Calculated properties

Mn2 Rh3 Sb1 (P-3m1) by DFT-r2SCAN → V/N 15.0 Å^3/atom